{"formula": "gas-phase dissociation Ge(NMe2)4⁺ → Ge(NMe2)3 + NMe2⁺", "xc": "ωB97M-V//ωB97X-D3(BJ)", "remark": "not checked against measurements; a ground state's spin is unsure; the ion is taken intact, though it has a lower isomer", "dissociation energy at 0 K [eV]": 4.74}
{"formula": "gaseous ZnCl(OiPr)", "case": "name: chloro(isopropoxo)zinc", "xc": "CCSD(T)//ωB97X-D3(BJ)", "remark": "not checked against measurements", "vertical ionization energy [eV]": 9.94, "adiabatic electron affinity [eV]": 0.73, "anion vertical detachment energy [eV]": 2.17}